We ran r2SCAN meta-GGA on Rb6CdO4 (rubidium cadmium oxide) (space group #186) and found that its nearest-neighbour bond length d(Cd–O) is 2.22 Å and its nearest-neighbour bond length d(Rb–O) is 2.78 Å. When Ti5Nb5As6 (titanium niobium arsenide) (space group #38) is calculated with r2SCAN meta-GGA, the arsenic 4p occupation number per atom is 3.7 and the normalized first moment of the occupied As 4p projected density of states about EF is -4.68 eV. We ran HSE06 hybrid DFT on RbCeMnO4 (rubidium cerium manganese oxide) (space group #74) and found that its size of the largest magnetic moment inside any manganese atomic sphere is 3.39 Bohr magnetons. When TaFeCoZn (space group F-43m) is calculated with r2SCAN meta-GGA, the V/N is 13 A^3/atom. We ran r2SCAN meta-GGA on NbWIrPt (space group Pmmm) and found that its nearest-neighbour bond length d(Ir–Pt) is 2.78 Å and its nearest-neighbour bond length d(Nb–W) is 2.78 Å. When HfVCo4 intermetallic (space group #216) is calculated with r2SCAN meta-GGA, the CIE 1976 lightness is 81, the color coordinate a* is 3, the CIE b* is 0.00 and the C* (CIELAB color) is 3. When LiGeF5 (space group #15) is calculated with r2SCAN meta-GGA, the stiffness coefficient c11 is 56.5 GPa, the stiffness coefficient c12 is 24.5 GPa, the stiffness coefficient c13 is 33.4 GPa, the stiffness coefficient c22 is 14.8 GPa, the stiffness coefficient c23 is 15.5 GPa and the stiffness coefficient c33 is 104 GPa. When La3Cu3Ga intermetallic (space group #63) is calculated with r2SCAN meta-GGA, the modulus of rigidity is 17.8 GPa, the Young's modulus is 48.7 GPa, the transverse contraction ratio is 0.37, the density is 7.07 g/cm^3, the modulus of hydrostatic compression is 60.7 GPa and the AU is 0.27. We ran r2SCAN meta-GGA on the 121Sb Mössbauer spectrum of BaCaAmSbO6 (space group C2/c) and found that its Sb isomer shift relative to InSb is 7.78 mm/s, its Sb quadrupole coupling constant is 1.06 mm/s and its Vzz(Sb) is -2.41 ×10²¹ V/m². We ran r²SCAN+U+rVV10 on Fr3MoCl6 (francium molybdenum chloride) (space group #163) and found that its paramagnetic Curie temperature θp is -0.55 K. We ran r2SCAN meta-GGA on SrPd2In3 (space group Cmcm) and found that its resistivity–mean free path product along the worst axis is 23.4 ×10⁻¹⁶ Ω m². When trititanium pentoxide (space group #36) is calculated with r²SCAN+U, the average Bader charge of Ti is 2.17 e and the average Bader charge of O is -1.30 e.